Simulation summary

With r2SCAN, we obtain for interstitial Ga (Ga_i) diffusion in anatase (TiO2) (path: the lowest for long-range travel, charge +3) (remark: not checked against measurements) an energy barrier to migration with the cell volume changed hydrostatically by -1.5% of 0.879 eV, an energy barrier to migration with the cell volume changed hydrostatically by +1.5% of 0.877 eV, a migration energy at -2% biaxial strain in the (001) plane of 0.835 eV, a migration energy at +2% biaxial strain in the (001) plane of 0.985 eV, a diffusion barrier for the most favourable orientation under uniaxial [100] loading, strain -1% of 0.821 eV and a diffusion barrier for the most favourable orientation under uniaxial [100] loading, strain +1% of 0.857 eV.
Calculations on the gas-phase dissociative electron attachment e⁻ + TiCp(NH2) → TiCp⁻ + NH2 with r2SCAN-D4//ωB97X-D3(BJ) (remark: not checked against measurements; a ground state's spin is unsure; an electronic state is unsure) yield an Eth (thermochemical, 0 K) of 3.78 eV.